Calculated properties

formula & space group & system & theory & remark & surface energy [J m⁻²] \\
\hline
monoclinic Ag$_{3}$VO$_{4}$(11-2) surface & - & - & DFT (r2SCAN) & - & 0.52 \\
NaSr5Zn6O12 & P21 & (101) surface & DFT (r2SCAN) & - & 0.85 \\
Ni16Pt16Ge6Si24BAs & P1 & (001) surface, no spin & DFT (r2SCAN) & - & 0.88 \\
GeMoO$_{4}$(021) surface & Cmmm & - & r2SCAN+U & - & 1.42 \\
Ta3V3C & Fd-3m & (110) surface & DFT (r2SCAN) & - & 3.03 \\
Cu$_{2}$GaBTe$_{4}$(110) surface & I-4 & - & r2SCAN+rVV10 & - & 0.50 \\
Hf2Zr2Hg2C3 & R-3m & (0001) surface & DFT (r2SCAN) & - & 0.99 \\
θ-CuAl2 & I4/mcm & (110) surface & DFT (r2SCAN) & - & 1.17 \\
CaSnTe$_{2}$(10-14) surface & R-3m & - & r2SCAN+rVV10 & - & 0.38 \\
LiBa$_{4}$BiTe$_{3}$(021) surface & Pnma & - & r2SCAN+rVV10 & - & 0.56 \\
OsSbAs(011) surface & Pmn2$_{1}$ & - & r2SCAN+rVV10 & may be polar & 1.74 \\
LiC$_{32}$O$_{4}$N$_{2}$H$_{33}$(011) surface & P1 & - & r2SCAN+D4 & - & 0.14 \\
Ru2AlAs & P21 & (100) surface & DFT (r2SCAN) & - & 1.57 \\
NaLaTi$_{2}$O$_{6}$(001) surface & Cmmm & - & DFT (r2SCAN) & - & 1.10 \\
half-Heusler LuPtSb & F-43m & (110) surface & DFT (r2SCAN) & - & 1.31 \\
La2Th3O & C2/m & (31-1) surface & DFT (r2SCAN) & - & 0.97 \\